DFT results

formula  symmetry  method  result
ordered K<sub>6</sub>CTe<sub>0.5</sub>Se<sub>0.5</sub>  P2/m  DFT (PBEsol)  density 1.647 g/cm³; mean distance to the nearest neighbour 3.049 Å; lattice constant a 9.394 Å; lattice constant b 5.383 Å; β of the conventional cell 102.2 °; mean distance from Se to its 6 nearest neighbours 3.245 Å
Cd1 Cu1 Ge1 O4  Pmc2<sub>1</sub>  DFT (PBEsol)  density 6.769 g/cm³; mean distance to the nearest neighbour 1.980 Å; lattice constant a 2.900 Å; lattice constant b 5.550 Å; lattice constant c 9.531 Å; mean distance from Cu to its 6 nearest neighbours 2.158 Å
Ni1 Pt1 Sb2 Y2  P-4m2  DFT (PBE)  density 8.165 g/cm³; mean distance to the nearest neighbour 2.794 Å; mean distance from Ni to its 8 nearest neighbours 2.784 Å; mean distance from Pt to its 8 nearest neighbours 2.846 Å
La1 Si4 Sr1  P2/c  DFT-LDA  density 4.449 g/cm³; mean distance to the nearest neighbour 2.575 Å; lattice constant a 6.104 Å; lattice constant b 6.102 Å; lattice constant c 7.444 Å; β of the conventional cell 114.2 °
HfZr3N4  Pm-3m  DFT (PBEsol)  density 9.021 g/cm³; mean distance to the nearest neighbour 2.270 Å; lattice constant a 4.540 Å; mean distance from Hf to its 6 nearest neighbours 2.270 Å; mean distance from Zr to its 6 nearest neighbours 2.270 Å
Al2Ga2P3As  Amm2  DFT (PBEsol)  density 3.589 g/cm³; mean distance to the nearest neighbour 2.372 Å; lattice constant a 3.896 Å; lattice constant b 7.794 Å; lattice constant c 11.01 Å; mean distance from Ga to its 4 nearest neighbours 2.384 Å
Al5 N6 Y1  P2/m  r2SCAN meta-GGA  density 4.549 g/cm³; mean distance to the nearest neighbour 2.033 Å; lattice constant a 5.175 Å; lattice constant b 2.975 Å; lattice constant c 7.300 Å; β of the conventional cell 90.09 °
ordered Hf<sub>0.75</sub>Zr<sub>0.25</sub>SnS<sub>4</sub>  P2/m  r2SCAN meta-GGA  density 4.737 g/cm³; mean distance to the nearest neighbour 2.551 Å; lattice constant a 7.324 Å; lattice constant b 7.346 Å; lattice constant c 10.52 Å; β of the conventional cell 90.22 °